DFT results

Task: estimate the PBEsol on HSE06 geometries result for the Sc_Si defect in 4H-CSi (4H polytype, charge 0, spin 1/2, on the quasi-cubic site of Si, about Cs symmetry, nucleus: C with 4 Si at 1.87 to 1.90 Å, 2.82 Å from the atom with the most spin, mean of 2 alike).
Answer: A_iso(¹³C) 6.11 MHz, axial component b of the carbon-13 hyperfine tensor (A∥ = a + 2b) 6.96 MHz and site spin magnetisation (Voronoi-cell integration) 0.064 electrons

Task: estimate the DD-r2SCAN result for the V_Al–Ca_Al complex in AlN (total spin moment of 1 μB in the +1 charge state and 0 μB in the 0 charge state) (remark: the same atoms are lower as another defect).
Answer: configuration coordinate displacement ΔQ for the +1/0 transition 1.48 amu^½ Å and peak atomic displacement for the +1/0 charge-state pair 0.12 Å

Q: What does r2SCAN with HSE06 band edges give for the Mn_i defect in B4C (Cm) (at the chemical-potential limit giving the lowest formation energy, Δμ(Mn) = -0.91 eV (elemental reference)) (remark: a lower state may be missing; an unsure finite-size correction; not checked against measurements)?
A: The formation energy in the +3 charge state with the Fermi level at the valence band maximum is 2.12 eV.

Q: What does RPBE on r2SCAN geometries give for Bi on Al's site in TiAlN2 (I41/amd) (an ordered alloy) (remark: not checked against measurements)?
A: The heat of solution of bismuth (references: bulk Bi and bulk Al) is 8.22 eV.